Computed values

tetragonal Ir6ScW (P4/mmm) by r2SCAN -> DOS at EF with SOC 0.48 per eV per atom, E_coh (SOC) 6.82 eV per atom
rhombohedral Hf2LaZn9 (R-3m) by r2SCAN -> DOS at EF with SOC 0.49 per eV per atom, E_coh (SOC) 2.74 eV per atom
orthorhombic GaHfZn2Zr (Amm2) by r2SCAN -> DOS at EF with SOC 0.40 per eV per atom
monoclinic antimony monophosphide (C2) by r2SCAN+rVV10 -> DOS at EF with SOC 0.21 per eV per atom